Simulation summary

Within rSCAN, CsNa2As in R-3m (remark: doubtful: it includes the strain energy of another functional's geometry) is found to have a formation energy of -0.46 eV per atom.

K2CuAgHf2O6 in #38 was studied in PBEsol, where its formation energy equals -2.10 eV per atom.

Within r2SCAN, Cr2ZrTi2CP4 in Imm2 is found to have a formation energy of -0.70 eV per atom.

Within r²SCAN+rVV10, GeSnS2Te2 in #164 is found to have a formation energy of -0.08 eV per atom.

Ag3In2 in P-3m1 was studied in WC, where its formation energy equals -0.03 eV per atom.

Within RPA@r²SCAN, ZnAl2GeN4 in #121 (remark: doubtful: it includes the strain energy of another functional's geometry) is found to have a formation energy of -0.96 eV per atom.

Within r2SCAN, Ca3Cu4In2 in C2/m is found to have a formation energy of -0.22 eV per atom.

magnesium nitride chloride (Mg2NCl) in #187 was studied in SevenNet-l3i5 (machine-learned potential) (remark: doubtful: it includes the strain energy of another functional's geometry), where its formation energy equals -0.52 eV per atom.